Simulation summary

[RPBE] a single Fe adatom on Ta(110), unreacted with the surface (remark: the same calculation in r2SCAN+rVV10 missed its lab check): energy required to remove the adatom from the surface to vacuum as a free atom = 3.98 eV
[PBEsol ΔSCF on r2SCAN+rVV10 geometries] (2×2) phase of fcc-site O on Ir(111) at 1/4 ML coverage, C atom (bonded to H, 2 C and Ir; one of 7 alike) of intact adsorbed (1,5-cyclooctadiene)(ethylcyclopentadienyl)iridium, adsorbate coverage of 0.98 per nm² (remark: its lab check passed, but had no case like this; the hole is probably overscreened in this small cell; a charge-transfer final state, so the main line may lie higher): C 1s core-level binding energy (CLBE, Fermi-level reference, aligned to one measured peak) = 284.66 eV
[r2SCAN+rVV10] F/Ge(100)-(2×1) with F-Ge-Ge-F dimers, etch step (*Ge)2(*GeF)GeF + Cl2(g) → (*Ge)2GeClF + *GeClF (Cl2 breaking the Ge-Ge dimer bond), supercell cross-section 1.28 nm² (remark: a state is metallic, and so sensitive to the k-mesh): transition-state Ge-Cl distance, shorter of the two bonds made = 2.44 Å, transition-state Ge-Cl distance, longer of the two bonds made = 3.25 Å, TS bond distance of the Cl–Cl bond cleaved in the reaction = 2.23 Å, TS bond distance of the Ge–Ge bond cleaved in the reaction = 2.72 Å, ν_imag(TS) (lower bound) = 221 1/cm
[HSE06 ΔSCF on r2SCAN geometries] amorphous Ga-Zn-O with Ga:Zn = 1:1, Ga atom (neighbours O at 1.81, 1.81, 1.84 and 1.87 Å; nearest metal Zn at 2.81 Å), quenched sample no. 8, free of defects (remark: not checked against measurements; a learned potential made the glass): XPS chemical shift ΔEb of the Ga 2p level relative to its mean in the defect-free film = -0.11 eV
[DD-r2SCAN] 2H-WSe2 [P63/mmc], H_i center, μ_tot(q = +1) = 0 μB, μ_tot(q = 0) = 1 μB (remark: such values missed their lab check): vertical photoionization energy for electron emission from charge state 0 = 0.62 eV, vertical PL energy, valence band hole captured by the defect at q = 0 = 0.82 eV
[HSE06] cubic Y2O3 [Ia-3], Va_O-N_O associate, charge +2, spin 1/2, about C1 symmetry, nucleus: Y with 4 O at 2.16 to 2.24 Å and 1 N at 2.21 Å, 2.21 Å from the atom with the most spin (remark: the isotropic part lacks core polarization): yttrium-89 principal hyperfine coupling closest to zero = -19.7 MHz, ⁸⁹Y principal hyperfine coupling constant (intermediate in magnitude) = -19.9 MHz, ⁸⁹Y hyperfine A-tensor eigenvalue of largest magnitude = -42.7 MHz
[rev-vdW-DF2] (111) face of bare gold, ordered monolayer of the alcohol C10H5F17O (R-OH → RO* + ½ H2, R = 1H,1H,2H,2H-perfluorodecyl), coverage 2.29 molecules nm⁻², 1 per surface cell (remark: this kind of calculation missed its lab check; such changes were mostly too negative; without the herringbone reconstruction): ΔΦ = 0.38 eV
[r2SCAN molecular dynamics] initially bare Mo(110), then modified (added Cl: 7.2 per nm²), recoil ejection of Cl from the surface, kick along the outward normal to the Cl atom, which has 3 Cl-Mo bonds to the surface and is outermost, 0.84 nm² cell at 0 K (remark: not checked against measurements; the fragment may still share charge with the slab where its flight was stopped): estimated outward translational energy of the desorbed Cl atom after a recoil of 4.51 eV = 0.17 eV